Q: What does a tunnelling model on r²SCAN (VASP, relaxed) give for C for Ge in the film (site 17, with 5 Ti, 1 Ge and 3 Si as neighbours) at a contact of amorphous Ti0.50(Si,Ge)0.50 on Si0.5Ge0.5, wide sample 3?
A: The log₁₀ of contact resistivity ρc in Ω-cm² is -9.01.

Q: What does a tunnelling model on r²SCAN (VASP, relaxed) give for Sb for Si in plane 3 (site 2, with 4 Si as neighbours) at a contact of amorphous Ti0.62Si0.38 on Si, sample 2?
A: The log₁₀ of contact resistivity ρc in Ω-cm² is -9.40.

Q: What does a tunnelling model on HSE06 with spin–orbit coupling give for Al for Si in the film (site 6, with 9 Ti as neighbours) at a contact of amorphous Ti0.62Si0.38 on Si, sample 2?
A: The log₁₀ of contact resistivity ρc in Ω-cm² is -8.54.

Q: What does a tunnelling model on r²SCAN (VASP, relaxed) give for Sn in a void of the film (site 1, with 4 Ti and 5 Si as neighbours) at a contact of amorphous Ti0.50Si0.50 on Si, sample 23?
A: The log₁₀ of contact resistivity ρc in Ω-cm² is -9.36.

Q: What does a tunnelling model on HSE06 with spin–orbit coupling give for substitutional Ga on Si site 4 (1 Ti and 4 Si neighbors) in layer 2 of the a-Ti0.33Si0.67/Si interface (sample 2)?
A: The log₁₀ of contact resistivity ρc in Ω-cm² is -9.09.

Task: estimate the a tunnelling model on HSE06 (VASP, unrelaxed) result for the Sb-on-Si defect in atomic layer 2 (site 1, next to 4 Si atoms) of the Si/amorphous Co0.50Si0.50 junction, sample 2.
Answer: log₁₀ of contact resistivity ρc in Ω-cm² -9.23

Q: What does a tunnelling model on r²SCAN (VASP, relaxed) give for a-Ti0.50(Si,Ge)0.50/Si0.5Ge0.5 contact sample #11 with As_Ge at film site #3 (1 Ti + 3 Ge coordination)?
A: The log₁₀ of contact resistivity ρc in Ω-cm² is -8.83.

Task: estimate the a tunnelling model on r²SCAN (VASP, relaxed) result for Sb for Si in plane 3 (site 1, with 1 Ge and 3 Si as neighbours) at a contact of amorphous Ti0.33(Si,Ge)0.67 on Si0.5Ge0.5, sample 3.
Answer: log₁₀ of contact resistivity ρc in Ω-cm² -9.54

Task: estimate the a tunnelling model on HSE06 with spin–orbit coupling result for substitutional B on Si site 1 (2 Ge and 2 Si neighbors) in layer 1 of the a-Ti0.50(Si,Ge)0.50/Si0.5Ge0.5 interface (sample 13).
Answer: log₁₀ of contact resistivity ρc in Ω-cm² -8.90

Task: estimate the a tunnelling model on r²SCAN (VASP, unrelaxed) result for the Sb-on-Si defect in atomic layer 4 (site 1, next to 4 Si atoms) of the Si/amorphous Zr0.50Si0.50 junction, sample 2.
Answer: log₁₀ of contact resistivity ρc in Ω-cm² -9.50

Q: What does a tunnelling model on r²SCAN (VASP, relaxed) give for a-Ti0.50Si0.50/Si (wide contact sample 9, dopant: In_Si, plane 4, site 8, NN: 4 Si)?
A: The log₁₀ of contact resistivity ρc in Ω-cm² is -9.22.

Q: What does a tunnelling model on r²SCAN (VASP, relaxed, k points: 6) give for substitutional Se on Si site 1 (1 Ge and 3 Si neighbors) in layer 5 of the a-Ti0.33(Si,Ge)0.67/Si0.5Ge0.5 interface (sample 4)?
A: The log₁₀ of contact resistivity ρc in Ω-cm² is -9.47.

Q: What does a tunnelling model on r²SCAN (VASP, relaxed) give for a-Ti0.50Si0.50/Si (wide contact sample 8, dopant: S_Si, plane 4, site 6, NN: 4 Si)?
A: The log₁₀ of contact resistivity ρc in Ω-cm² is -9.40.

Q: What does a tunnelling model on r²SCAN (VASP, unrelaxed) give for Se substituting for Si in the film (site 1, 4 Ti and 3 Si neighbors) of the amorphous Ti0.50Si0.50/Si contact (wide sample 1)?
A: The log₁₀ of contact resistivity ρc in Ω-cm² is -9.35.

Task: estimate the a tunnelling model on r²SCAN (VASP, relaxed) result for C for Si in plane 1 (site 1, with 1 Ti and 4 Si as neighbours) at a contact of amorphous Ti0.50Si0.50 on Si, wide sample 10.
Answer: log₁₀ of contact resistivity ρc in Ω-cm² -9.11

Q: What does a tunnelling model on r²SCAN (VASP, relaxed, force limit: 0.01) give for Si0.5Ge0.5 contacted by amorphous Ti0.50(Si,Ge)0.50 (wide sample 3) with Ga in place of Ge at site 5 of plane 5 (neighboring atoms: 3 Ge, 1 Si)?
A: The log₁₀ of contact resistivity ρc in Ω-cm² is -9.26.

Q: What does a tunnelling model on HSE06 with spin–orbit coupling give for the B-on-Si defect in atomic layer 4 (site 1, next to 4 Si atoms) of the Si/amorphous Ti0.50Si0.50 junction, sample 26?
A: The log₁₀ of contact resistivity ρc in Ω-cm² is -9.03.

Task: estimate the a tunnelling model on r²SCAN (VASP, relaxed) result for a-Ti0.33(Si,Ge)0.67/Si0.5Ge0.5 contact sample 3 with Al incorporated on Ge site 3 (layer 1, neighbouring atoms: 2 Ti, 1 Ge, 2 Si).
Answer: log₁₀ of contact resistivity ρc in Ω-cm² -9.13

Task: estimate the a tunnelling model on r²SCAN (VASP, relaxed, force limit: 0.01, spin orbit: False) result for substitutional In on Si site 1 (3 Ge and 1 Si neighbors) in layer 3 of the a-Ti0.50(Si,Ge)0.50/Si0.5Ge0.5 interface (sample 4).
Answer: log₁₀ of contact resistivity ρc in Ω-cm² -9.22

Task: estimate the a tunnelling model on r²SCAN (VASP, relaxed) result for an amorphous Ti0.50Si0.50 contact on Si (sample 6) with As in place of the Si atom at site 10 in the film (adjacent to 4 Ti and 4 Si).
Answer: log₁₀ of contact resistivity ρc in Ω-cm² -9.29

Task: estimate the a tunnelling model on HSE06 with spin–orbit coupling result for substitutional P on Si site 4 (1 Ni and 4 Si neighbors) in layer 2 of the a-Ni0.50Si0.50/Si interface (sample 2).
Answer: log₁₀ of contact resistivity ρc in Ω-cm² -9.15

Q: What does a tunnelling model on r²SCAN (VASP, relaxed) give for substitutional S on Si site 1 (2 Ge and 2 Si neighbors) in layer 1 of the a-Ti0.50(Si,Ge)0.50/Si0.5Ge0.5 interface (sample 11)?
A: The log₁₀ of contact resistivity ρc in Ω-cm² is -8.94.

Task: estimate the a tunnelling model on HSE06 with spin–orbit coupling result for S for Si in plane 1 (site 1, with 4 Si as neighbours) at a contact of amorphous Pt0.50Si0.50 on Si, sample 1.
Answer: log₁₀ of contact resistivity ρc in Ω-cm² -9.04

Q: What does a tunnelling model on r²SCAN (our DFT code, on VASP's structure, k points: 6) give for the B-on-Si defect in atomic layer 4 (site 1, next to 4 Si atoms) of the Si/amorphous Co0.50Si0.50 junction, sample 3?
A: The log₁₀ of contact resistivity ρc in Ω-cm² is -9.46.

Task: estimate the a tunnelling model on r²SCAN (our DFT code, on VASP's structure) result for a-Ti0.50Si0.50/Si (wide contact sample 1, dopant: P_Si, plane 5, site 8, NN: 4 Si).
Answer: log₁₀ of contact resistivity ρc in Ω-cm² -9.50

Task: estimate the a tunnelling model on r²SCAN (VASP, relaxed, k points: 4, spin orbit: False) result for substitutional In on Si site 4 (1 Hf and 4 Si neighbors) in layer 2 of the a-Hf0.50Si0.50/Si interface (sample 4).
Answer: log₁₀ of contact resistivity ρc in Ω-cm² -8.88

Task: estimate the a tunnelling model on r²SCAN (VASP, relaxed) result for substitutional P on Ge site 4 of plane 3, with 3 Ge and 1 Si nearest neighbors, in sample 4 of an amorphous Ti0.50(Si,Ge)0.50 contact to Si0.5Ge0.5.
Answer: log₁₀ of contact resistivity ρc in Ω-cm² -9.37

Task: estimate the a tunnelling model on r²SCAN (VASP, relaxed) result for Sn for Si in the film (site 7, with 4 Ti, 2 Ge and 2 Si as neighbours) at a contact of amorphous Ti0.33(Si,Ge)0.67 on Si0.5Ge0.5, sample 4.
Answer: log₁₀ of contact resistivity ρc in Ω-cm² -9.17

Q: What does a tunnelling model on r²SCAN (VASP, relaxed, datasets: semicore) give for Ga for Ge in the film (site 7, with 7 Ti and 1 Ge as neighbours) at a contact of amorphous Ti0.50Ge0.50 on Ge, sample 1?
A: The log₁₀ of contact resistivity ρc in Ω-cm² is -9.11.

Q: What does a tunnelling model on HSE06 (VASP, unrelaxed) give for the As-on-Si defect in atomic layer 3 (site 3, next to 4 Si atoms) of the Si/amorphous Y0.33Si0.67 junction, sample 4?
A: The log₁₀ of contact resistivity ρc in Ω-cm² is -9.45.

Task: estimate the a tunnelling model on HSE06 with spin–orbit coupling result for the Sb-on-Si defect in atomic layer 3 (site 1, next to 4 Si atoms) of the Si/amorphous Ni0.50Si0.50 junction, sample 3.
Answer: log₁₀ of contact resistivity ρc in Ω-cm² -9.34

Task: estimate the a tunnelling model on r²SCAN (our DFT code, unrelaxed) result for Ga for Si in plane 3 (site 3, with 4 Si as neighbours) at a contact of amorphous Co0.50Si0.50 on Si, sample 2.
Answer: log₁₀ of contact resistivity ρc in Ω-cm² -9.37